{"compound": "(112̄0)-oriented MgPbSSe surface", "space_group": "P6̄m2, no. 187", "system": "5.9 Å slab", "method": "HSE06@PBE", "ionization energy [eV]": 5.32}
{"compound": "V₃Te₂", "space_group": "I4/mmm, no. 139", "system": "2D form, 2L", "method": "LDA", "work function [eV]": 4.12}
{"compound": "(112̄0)-oriented CoPdGe₂Si₂ surface", "space_group": "R3m, no. 160", "system": "4.0 Å slab", "method": "HSE06", "work function [eV]": 4.58}
{"compound": "CoGe2", "space_group": "C2/m", "system": "(100) surface, 3.6 Å film", "method": "SOGGA", "remark": "doubtful", "density of states within about 0.2 eV of the Fermi level [states/eV per atom]": 0.706}
{"compound": "TiNbGe2Si2", "space_group": "C2", "method": "PBEsol", "density of states within about 0.2 eV of the Fermi level [states/eV per atom]": 0.285}
{"compound": "Pb₄GeTe₅", "space_group": "I4, no. 79", "method": "AM05", "remark": "doubtful", "hole mass (harmonic mean over directions) [m_e]": 0.158}
{"compound": "HfZrS₂Se₂", "space_group": "Cm, no. 8", "system": "2D form, 1 layer thick", "method": "rev-vdW-DF2", "electron affinity [eV]": 5.32}
{"compound": "(110)-oriented RuIrO₄ surface", "space_group": "I4₁md, no. 109", "system": "4.5 Å slab", "method": "optB86b-vdW", "remark": "doubtful: it includes the strain energy of another functional's geometry", "surface energy [J/m2]": 2.09}
{"compound": "LaNi₈P₂", "space_group": "C2/m, no. 12", "system": "neutral V_Ni defect (next to 9 Ni and 1 P), 33-site supercell", "method": "HSE06", "density of states within about 0.4 eV of the Fermi level [states/eV per atom]": 0.426}
{"compound": "MgPt6Pd", "space_group": "Fm-3m", "system": "neutral H interstitial, 32-atom cell, from the pure elements", "method": "r²SCAN", "formation energy [eV]": 0.50}
{"compound": "CaYC₄", "space_group": "P4/nmm, no. 129", "method": "PET-OMAD-S (machine-learned potential)", "volume [Å³/atom]": 14.2}
{"compound": "Mn₂Fe₃Al₄", "system": "(101̄0)-cut slab, roughly 14 angstroms thick, using the ordered phase's crystallographic axes", "method": "r²SCAN", "net magnetic moment [μB/atom]": 1.36}
{"compound": "alpha-ferrous sulfate", "space_group": "Cmcm, no. 63", "method": "r²SCAN", "computed widest gap near the Fermi level [eV]": 0.826, "computed gap between filled and empty levels [eV]": 0.826}
{"compound": "RuCo4Rh4", "space_group": "Cm", "method": "TM", "density of states within about 0.4 eV of the Fermi level [states/eV per atom]": 1.395, "spin polarisation near the Fermi level [%]": -10.15, "largest spin moment on one atom [μB]": 1.572}
{"compound": "Cu₂Al₃", "space_group": "P3̄m1, no. 164", "system": "Sb_Al defect (6-fold site), 1 in every 18 substituted", "method": "PBEsol", "remark": "doubtful", "substitution energy [eV]": 1.64}
{"compound": "Fe₂ZnAl", "space_group": "I4̄m2, no. 119", "method": "PBEsol", "net magnetic moment [μB/atom]": 1.04}
{"compound": "Y₃ZnGa₂", "system": "(110)-cut slab, ≈10 Å thick, Ga → Sn substitution at the outermost Ga sites", "method": "PBEsol", "work function [eV]": 3.88}
{"compound": "BeHg2PbS4", "space_group": "P-42m", "method": "optB86b-vdW", "median energy of the optical transitions [eV]": 3.813}
{"compound": "(100)-oriented SrMgZnGa₂ surface", "space_group": "I4̄m2, no. 119", "system": "4.4 Å slab", "method": "r²SCAN", "work function [eV]": 2.93}
{"compound": "beta′-molybdenum trioxide", "system": "Na_Mo defect (6-fold site), 1 in every 8 substituted", "method": "WC", "net spin moment of the cell [μB]": 5, "largest spin moment on one atom [μB]": 1.381}
{"compound": "LaScPt2Zn", "space_group": "I-4m2", "system": "(100) surface, 4.1 Å film", "method": "r²SCAN", "work function [eV]": 3.32}
{"compound": "CsRbK2Ca4Sb4", "space_group": "I4mm", "method": "HSEsol", "hole mass (harmonic mean over directions) [m_e]": 2.106}
{"compound": "NbPtCu", "space_group": "P6̄m2, no. 187", "method": "PBEsol", "formation energy [eV/atom]": -0.41}
{"compound": "Pd₁₅WAl₃₂", "space_group": "Im3̄m, no. 229", "method": "r²SCAN", "lattice constant a [Å]": 11.83}